| Crystal | System | Theory | Remark | Upper limit of log10 k∞ (k∞ in s⁻¹) at 200 °C | Upper limit of log10 k∞ (k∞ in s⁻¹) at 300 °C | Upper limit of log10 k∞ (k∞ in s⁻¹) at 400 °C |
|---|---|---|---|---|---|---|
| gas-phase reaction SeF → Se + F | - | a collision-limit estimate on PBE0-D3(BJ) | not checked against measurements | -21.1 | -14.7 | -10.3 |
| the gas-phase reaction RhCp(CO)(NCMe) → RhCp(NCMe) + CO | NCMe: acetonitrile | a collision-limit estimate on ωB97M(2)//PBE0-D3(BJ) | not checked against measurements | -6.8 | -2.4 | 0.7 |
| the gas-phase reaction Ni(CO)3(OH2) → Ni(CO)3 + H2O | - | a collision-limit estimate on ωB97M(2)//PBE0-D3(BJ) | not checked against measurements | 10.7 | 11.7 | 12.3 |
| gas-phase reaction Sc(SMe)3 → Sc(SMe)2 + SMe | - | a collision-limit estimate on r2SCAN-D4//PBE0-D3(BJ) | not checked against measurements | -21.7 | -14.7 | -9.7 |